Simulation summary

A surface Hf atom (bonded to 6 O, and to O of the adsorbate; 1.1 Å below the adsorbate-free surface's top heavy atom) beside reacted hexafluoroacetylacetone (enol) (split into C5HF6O2 (on Hf) and H (on O)) on OH-terminated m-HfO2(001) (7.6 bridging OH nm⁻²) (adsorption density 0.95 nm⁻²) was studied in HSE06 ΔSCF on r²SCAN+rVV10 geometries (remark: its lab check passed, but had no case like this; other products may be lower; less sure for a transition metal in a compound), where its Hf 4f7/2 binding energy shift relative to the substrate peak equals 0.50 eV.
Within ωB97M-V/SMD//B3LYP-D4, the aqueous cleavage of the Si-N bond of Si(OSiH3)(NH2)2-NHSiH3 (a cluster model of silicon oxynitride) by HO2⁻ (keeping its O-O bond) (3 added explicit waters, c(etchant) = 1 mol/L, along the associative path) (remark: this method missed its lab check; in ωB97M-V/SMD it lies below a neighboring minimum, so is no barrier from that side) is found to have a relative free energy of the second transition structure (H transfer) at 25 °C, with the sum of the isolated reactants set to zero of 42.7 kJ/mol.
the aqueous conversion of [Sn(NH3)(H2O)4]²⁺ (square pyramidal, singlet) to [Sn(NH3)(H2O)5]²⁺ (pentagonal pyramidal, singlet) (water in the balanced reaction taken as liquid) was studied in ωB97M-V/SMD//B3LYP-D4 with 12 explicit outer waters and a learned potential's vibrations (remark: not checked against measurements; unsure by about 10 kJ/mol), where its ΔG°(25 °C) equals 12.0 kJ/mol.
Within rev-vdW-DF2, the reaction Sc(Me-amd)Cp2* → ScCp2* + Me-amd* on Al/Sc-terminated Al3Sc(111) precovered with 2.0 Me-amd per nm² (2.03 nm² cell, Me-amd: N,N'-dimethylacetamidinate) (remark: this method missed its lab check on clean surfaces' barriers) is found to have a reaction barrier measured from the adsorbed reactant of 2.55 eV and a saddle-point energy with respect to the gaseous reactant of 1.71 eV.
Re(Al) in alpha-alumina (total spin moment of 1 μB in the -1 charge state and 0 μB in the -2 charge state) was studied in HSE06 + one-dimensional multiphonon theory (remark: such values missed their lab check badly, and real capture can be far faster), where its σ_n (direct multiphonon, 300 K, q = -1) equals 1.1e-18 cm², its σ_n (direct multiphonon, 150 K, q = -1) equals 3.1e-19 cm², its σ_n (direct multiphonon, 450 K, q = -1) equals 1.7e-18 cm², its electron capture coefficient C_n at 300 K by direct multiphonon capture, initial charge state -1 equals 2e-11 cm³/s and its thermal activation energy of σ_n near 300 K, electron capture at q = -1 equals 0.04 eV.
Within r²SCAN, vacancy-assisted Rh migration in diniobium nitride (#162) (Nb sublattice, paired with V_Nb, rich limits at the elemental references or the onset of spontaneous vacancy formation, other compounds not considered) (remark: this method missed its lab check; diffusion in real samples may be far faster) is found to have an activation energy of diffusion with equilibrium vacancies, Nb-rich of 5.43 eV and an activation energy of diffusion with equilibrium vacancies, N-rich of 3.85 eV.
6-layer MoS2 with AbA CaC AbA CaC AbA BcB stacking (site letters run upward through the stack, cations lowercase and anions uppercase) was studied in optB86b-vdW (remark: not checked against measurements), where its interplanar spacing across the van der Waals gap between layers 1 and 2 from the bottom equals 3.039 Å, its interplanar spacing across the van der Waals gap between layers 2 and 3 from the bottom equals 3.036 Å, its interplanar spacing across the van der Waals gap between layers 3 and 4 from the bottom equals 3.036 Å, its interplanar spacing across the van der Waals gap between layers 4 and 5 from the bottom equals 3.036 Å and its interplanar spacing across the van der Waals gap between layers 5 and 6 from the bottom equals 3.038 Å.
Within transition-state theory on PBEsol with r²SCAN+rVV10's prefactor, a single Cu adatom on 1 ML pseudomorphic Ru/Mo(110) (remark: not checked against measurements; the added element's arrangement is assumed; the prefactor is assumed, and may be tenfold off) is found to have a site-exchange rate per path with a top-layer atom, 25 °C of 0.00080 s⁻¹, a site-exchange rate per path with a top-layer atom, 100 °C of 1.1 s⁻¹, a site-exchange rate per path with a top-layer atom, 250 °C of 4400 s⁻¹ and a site-exchange rate per path with a top-layer atom, 400 °C of 430000 s⁻¹.